Compound	Space group	System	Theory	Remark	Result
hafnium zirconate	Pc	Ga at the Hf position (Ga(Hf)), polar orthorhombic phase, Hf and Zr in alternate (001) planes, charge +1, spin 1, about C1 symmetry, nucleus: Ga with 5 O at 1.90 to 2.04 Å, part of the defect, 2.01 Å from the atom with the most spin	DFT-HSE06	a lower, rearranged state exists; the isotropic part lacks core polarization	isotropic ⁶⁹Ga hyperfine coupling a -49.3 MHz; axial ⁶⁹Ga hyperfine coupling b (A∥ = a + 2b) -0.65 MHz
clean W(110) vs. a-Si3N4 bearing 4.3 NH2/nm² and 4.3 NH/nm²	-	initial uptake of dicarbonyl(methylcyclopentadienyl)(nitrosyl)molybdenum with no inhibitor, precursor gas at 10 Pa	transition-state theory on optB88-vdW//r2SCAN+rVV10 (no better than guessing on published processes)	r2SCAN+rVV10 missed its lab check on sticking probabilities; first steps on ideal surfaces, not a film's selectivity; one patch of a glass that a learned potential made; the slab has a lower form; this approach missed its lab check on selectivity; uptake on W(110) may be too high	log10 of the uptake rate on W(110) over that on Si3N4 (150 °C) 9.8; log10 of the uptake rate on W(110) over that on Si3N4 (250 °C) 9.0; log10 of the uptake rate on W(110) over that on Si3N4 (350 °C) 8.4
gas-phase dissociative ionization e⁻ + AlF3(thf) → AlF2(thf)⁺ + F + 2 e⁻	-	thf: tetrahydrofuran	B2GP-PLYP-D3(BJ)//ωB97X-D3(BJ)	not checked against measurements	thermochemical threshold energy at 0 K 12.83 eV
amorphous InGaZnO4 generated with a cooling rate of 3 K/ps	-	In atom (bonded to 6 O; 3.39 Å from the defect) at interstitial H (charge -1; as a hydroxyl; nearest metals In at 2.5 Å, Zn at 2.6 Å, In at 2.6 Å, Ga at 2.8 Å and Zn at 2.8 Å)	HSE06 on r2SCAN geometries	such values missed their lab check, which had only other elements; a learned potential made the glass; it may ionize in a larger cell; metals trap two of the electrons, and in HSE06 such forms are almost never as stable as charge +1; the sign means little, as η is near 1	quadrupole coupling C_Q of ¹¹⁵In -160 MHz
pristine Ru(0001)	-	Cl atom (bonded to 3 Ru of the surface; one of 3 alike) of the adsorbed product of the step TiCl2* → TiCl* + Cl* (earlier: TiCl4 dissociates at its bond to Cl, then the fragment gives Cl to the face), adsorbate coverage of 0.99 per nm²	r2SCAN ΔSCF on r2SCAN+rVV10 geometries	its lab check passed, but had no case like this; the product may have lower forms	core-level Cl 2p3/2 binding energy (from the Fermi level, calibrated to one measured line) 198.86 eV
gaseous OtBu	-	name: tert-butoxyl radical	ωB97M-V without VV10//ωB97X-D3(BJ)	not checked against measurements	mean static electronic polarizability 8.60 Å³
water attack facilitated by H3PO4(aq) on the SiN_x model cluster Si(NH2)3-NHSi(OH)3 with rupture of the Si–N bond	-	extra explicit waters: 3, etchant: 1 M, mechanism: associative	ωB97M-V/SMD//B3LYP-D4	this method missed its lab check	Gibbs energy of the seventh intermediate relative to the separated reactants (adduct, 25 °C) -72.4 kJ/mol; Gibbs energy of the eighth transition state relative to the separated reactants (H transfer, 25 °C) -46.9 kJ/mol; Gibbs energy of the eighth intermediate relative to the separated reactants (adduct, 25 °C) -47.3 kJ/mol; Gibbs energy of the ninth transition state relative to the separated reactants (H transfer, 25 °C) -32.1 kJ/mol; Gibbs energy of the ninth intermediate relative to the separated reactants (adduct, 25 °C) -39.6 kJ/mol; Gibbs energy of the tenth transition state relative to the separated reactants (Si-N breaks, 25 °C) -21.8 kJ/mol
amorphous In-Zn mixed oxide with a molar In-to-Zn ratio of 1:3	-	O atom (bonded to 2 In and 2 Zn; 3.19 Å from the defect) at interstitial H (charge -1; as a hydroxyl; nearest metals In at 2.4 Å, Zn at 2.5 Å, Zn at 2.6 Å, Zn at 2.8 Å and Zn at 2.9 Å)	DFT-r2SCAN	such values missed their lab check; a learned potential made the glass; it may ionize in a larger cell; metals trap two of the electrons, and in HSE06 such forms are almost never as stable as charge +1; includes a lasting rearrangement of the glass	quadrupole coupling C_Q of ¹⁷O 1.76 MHz; field-gradient asymmetry η 0.53
gas-phase electron-impact dissociative ionization e + Ir(NH2)3 → Ir(NH2)2⁺ + NH2 + 2e	-	-	CCSD(T)//ωB97X-D3(BJ)	not checked against measurements; a ground state's spin is unsure	thermochemical threshold energy at 0 K 11.44 eV
gaseous ZnMe(dmp)	-	name: (3-dimethylaminopropyl)(methyl)zinc	ωB97M-V without VV10//ωB97X-D3(BJ)	-	dipole moment 2.93 D
the reaction Ir(MeCp)(cod)(g) + 9/2 CH3OH(g) → Ir(s) + 7 C2H4(g) + 9/2 HCHO(g)	-	cod: 1,5-cyclooctadiene	CCSD(T) with measured sublimation enthalpies	-	reaction enthalpy at 298 K 6.41 eV
elementary step NH3* → NH2* + H* on Mo(110) precovered with 2.3 cyclopentadienyl groups per nm²	-	surface cell area 1.75 nm²	rev-vdW-DF2	not checked against measurements	reaction energy (each species adsorbed separately) -0.96 eV